formula	symmetry	case	method	remark	result
gas-phase reaction CH3N(CH3)CH2CHNCH3 → HN(CH3)2 + CH3NCCH2	-	-	ωB97M(2)//PBE0-D3(BJ)	not checked against measurements	molar reaction enthalpy at 298 K 100.1 kJ mol⁻¹
elemental ruthenium	P6₃/mmc, no. 194	Ru-site Co at an ⟨a⟩ edge dislocation of the prismatic slip system, 1/3⟨11-20⟩(11̄00) slip system, line direction ξ = [0001], 1 defect per 8.5 Å of line length	RPBE on PBEsol geometries	the same calculation in r2SCAN missed its lab check in other metals	defect–dislocation binding energy, positive for attraction 0.52 eV